Calculated properties

* WTiO5 (#31), (001) biaxial strain, ε = +0.5%: DFT-PBE cell volume per atom 13.6 A^3/atom
* rhombohedral AlBiO3 (#161), (0001) biaxial strain, ε = -1%: MACE-MPA-0 (machine-learned potential) cell volume per atom 11.4 A^3/atom